- aqueous-phase scission of the germanium–oxygen bond in Ge(OGeH3)2(OH)-OGeH3 (a molecular model for GeO2) by HF, 3 further explicit waters, etchant at 1 mol/L, associative path: ωB97M-V/C-PCM//B3LYP-D4 (remark: this method missed its lab check) Gibbs free energy of association of the separated reactants into the reactant complex at 25 °C 19.3 kJ/mol, ΔG‡(TS1) vs. separated reactants (Ge–F formation, 25 °C) 39.8 kJ/mol, Gibbs free energy of the first intermediate (adduct) relative to the separated reactants at 25 °C 19.2 kJ/mol, free energy of the hydrogen-transfer transition state TS2 with respect to the isolated reactants at 25 °C 26.9 kJ/mol, ΔG(separated reactants → adduct Int2) at 25 °C 0.6 kJ/mol, Gibbs free energy change for forming the third intermediate (adduct) from the isolated reactants at 25 °C 6.6 kJ/mol
- amorphous Ga-Zn oxide (Ga:Zn = 1:1), O atom (bonded to 2 Ga and 1 Zn; 2.82 Å from the defect) at an O vacancy holding one H (charge -1; as H on metal; the missing O was bonded to 1 Ga and 2 Zn; nearest metals Ga at 1.7 Å, Zn at 2.0 Å, Zn at 2.3 Å, Zn at 2.8 Å and Ga at 3.6 Å): HSE06 on r²SCAN geometries (remark: such values missed their lab check; a learned potential made the glass; it may ionize in a larger cell; metals trap two of the electrons) ¹⁷O quadrupolar coupling constant C_Q 5.17 MHz
- amorphous In-Ga-Zn oxide (In:Ga:Zn = 3:1:2), O atom (neighbours In at 2.12 Å (which has 5 O), Zn at 2.15 Å (4 O), In at 2.17 Å (6 O), In at 2.29 Å (6 O)), defect-free, quenched sample 6, 1 eV broadening, energy scale calibrated to ZnO's measured peak: LAK with a full core hole on r²SCAN geometries (remark: such values missed their lab check; a learned potential made the glass) E_onset (O K-edge, σ = 0.25 Mb) 531.47 eV, E_centroid (O K-edge XAS, 528–548 eV) 538.13 eV, position of the 1st of 2 absorption peaks at the O K edge 532.9 eV, energy of the 2nd of 2 maxima in the oxygen K-edge X-ray absorption spectrum 539.4 eV
- gas-phase protolysis Cu(dmap)2 + CH3CH(CH3)OH → Cu(CH3CH(CH3)O)(dmap) + Hdmap, Hdmap: 1-dimethylamino-2-propanol, dmap: 1-dimethylamino-2-propoxide: PW6B95-D3(BJ)//ωB97X-D3(BJ) (remark: the same calculation in ωB97M-V missed its lab check on activation energies; the saddle lies below the separated products) enthalpy of activation at 298 K (doublet pathway, from separated reactants) -9.9 kJ/mol
- amorphous InGaO_x (In/Ga = 1/1), O atom (bonded to 1 In and 2 Ga; 3.89 Å from the defect) at interstitial H (charge +1; as a hydroxyl; nearest metals In at 2.7 Å, In at 2.7 Å, In at 2.8 Å, Ga at 3.0 Å and Ga at 3.4 Å): LAK on r²SCAN geometries (remark: such values missed their lab check; a learned potential made the glass) ¹⁷O quadrupolar coupling constant C_Q 4.79 MHz
- amorphous oxide with a metal composition of In:Ga:Zn = 2:2:1, O atom (of a hydroxyl; neighbours In at 2.32 Å (which has 6 O), In at 2.34 Å (5 O), In at 2.35 Å (6 O); H at 0.989 Å; 0.99 Å from the defect) at interstitial H (charge +1; as a hydroxyl; nearest metals In at 2.7 Å, Zn at 2.9 Å, In at 3.0 Å, Zn at 3.0 Å and In at 3.0 Å), 1 eV broadening, energy scale calibrated to ZnO's measured peak: r²SCAN with a full core hole (remark: such values missed their lab check; a learned potential made the glass; includes a lasting rearrangement of the glass) E_onset (O K-edge, σ = 0.25 Mb) 532.65 eV, E_centroid (O K-edge XAS, 528–548 eV) 539.38 eV, position of the 1st of 3 absorption peaks at the O K edge 533.7 eV, energy of the 2nd of 3 maxima in the oxygen K-edge X-ray absorption spectrum 537.7 eV, O K-edge absorption peak energy (3rd of 3 peaks) 546.0 eV
- Ge(100)-(2×1), with one Cl on each dimer atom, after replacing 1.6 Cl per nm² by F, removal of one surface atom as GeF(g), 1.28 nm² cell: RPBE//r²SCAN+rVV10 (remark: not checked against measurements; an upper bound) ΔE_removal at the most favorable site found, with any ligands drawn from the surface 3.24 eV
- bare tetragonal SrTiO3(001), SrO-ended, ordered monolayer of C6H6O (R-OH → RO* + H*, R = phenyl, H* on a surface anion), 3.3 molecules per nm², 1 per cell: optB88-vdW on rev-vdW-DF2 geometries (remark: not checked against measurements) ΔE_rxn per molecule (vs uncoated surface + gas, negative if favourable) -2.05 eV
- 4H-SiC, N_C-N_i associate, on the quasi-cubic site of C, net spin 0 μB at charge +2 and 1 μB at charge +1: HSE06 + one-dimensional multiphonon theory (remark: the pair isn't bound at some charges; such values missed their lab check badly, and real capture can be far faster) direct multiphonon hole capture cross-section at 300 K, charge state +1 6.8e-18 cm², direct multiphonon hole capture cross-section at 150 K, charge state +1 1.2e-18 cm², direct multiphonon hole capture cross-section at 450 K, charge state +1 1.4e-17 cm², hole capture coefficient C_p at 300 K by direct multiphonon capture, initial charge state +1 6.2e-11 cm³/s, thermal activation energy of σ_p near 300 K, hole capture by the defect in charge state +1 0.05 eV
- first intermediate in the aqueous cleavage of the Si-Si bond of Si(OH)3-SiH2SiH3 (a cluster model of silicon) by water, 3 further explicit waters, in pure water, associative path; at this point: adduct: ωB97M-V/SMD//B3LYP-D4 WBI of the Si–Si bond to the leaving group 0.87, partial charge on the central Si from IAO population analysis 1.54 e, IAO-derived partial atomic charge on the Si being displaced 0.09 e
- Si dangling bond (backed by three C) with N in place of the Si near the interface of nitrided SiO2 on the polar faces of 4H-SiC, 0.7 Å into the 4H-SiC from interface 1, the Si face, (0001), of 4H-SiC against nitrided SiO2: HSE (remark: one site in one model; this method missed its lab check) thermodynamic transition level ε(+1/0) relative to the 4H-SiC valence band maximum 0.86 eV
- Mo substituting for Al at the coincidence interface of NiAl(110) with bcc Ta(110), one solute atom per 0.70 nm², matched at 2:3 surface cells, rotated by 0°, Ta strained by 0.1% and 0.1%: GGA-PBEsol (remark: not checked against measurements; an idealized interface, with no sites tried inside the Ta) energy of the solute at its most stable segregation site minus that on a substitutional site in bulk NiAl -0.70 eV
- ZrHfO4 in Pc, N_O, on the O site with 2 Hf + 1 Zr neighbours at a mean 2.11 Å, net spin 1 μB at charge +2 and 0 μB at charge +1, in a metastable form at charge +2: r²SCAN (remark: this method missed its lab check) trap level E_t − E_v (+2/+1) 0.87 eV, trap depth E_c − E_t (+2/+1) 3.60 eV
- amorphous In-Ga oxide (In:Ga = 1:2), Ga atom (bonded to 5 O at 1.88 to 1.99 Å), defect-free, quenched sample 5: r²SCAN with semicore states (remark: such values missed their lab check; a learned potential made the glass) quadrupole interaction constant C_Q of the ⁷¹Ga nucleus 10.2 MHz
- amorphous GaZnO_x (Ga/Zn = 5/1), O atom (neighbours Ga at 1.87 Å (which has 5 O), Ga at 1.93 Å (5 O), Ga at 1.95 Å (5 O)), defect-free, quenched sample 3, 1 eV broadening, energy scale calibrated to ZnO's measured peak: LAK with a full core hole on r²SCAN geometries (remark: not checked against measurements; a learned potential made the glass) O K-edge absorption cross section at the 1st of 2 peaks 1.23 Mb, O K-edge absorption cross section at the 2nd of 2 peaks 0.65 Mb
- amorphous oxide with a metal composition of In:Ga:Zn = 2:3:1, O atom (bonded to 1 In and 2 Ga; to 2 In and 2 Ga without the defect; 3.01 Å from the defect) at an O vacancy holding one H (charge -1; as H on metal; the missing O was bonded to 3 In; nearest metals In at 1.8 Å, In at 2.3 Å, In at 2.5 Å, Zn at 2.9 Å and Ga at 3.0 Å): HSE06 on r²SCAN geometries (remark: such values missed their lab check; a learned potential made the glass; metals trap two of the electrons, and in HSE06 such forms are almost never as stable as charge +1) ¹⁷O quadrupolar coupling constant C_Q 6.15 MHz